DFT results

Compound & Symmetry & Case & Theory & Result \\
\hline
gallium aluminum phosphide (GaAl$_2$P$_3$) & Imm2 & +3% biaxial strain in the (001) plane & HSE06 & computed direct gap E$_g$,dir 2.661 eV \\
CaNi$_3$ZnAl intermetallic & P2/m & -1.5% uniaxial strain along [100] & r²SCAN+rVV10 & DOS within ~0.2 eV of E$_F$ 0.533 states/eV per atom; energy relative to the unstrained structure 1.542 meV/atom; tension-positive uniaxial stress -2.253 GPa \\
Bi$_2$S$_2$Te & C2/m & +0.75% uniaxial strain along [100] & r²SCAN+D3(BJ) & maximum first-shell bond length around sulfur 2.757 Å; average Poisson strain -0.263 % \\
hafnium titanium niobium nitride (Hf$_2$Ti$_3$NbN$_6$) & P$\bar{3}$m1 & - & PET-MAD-S 1.6 (machine-learned potential) & bulk elastic modulus 245 GPa \\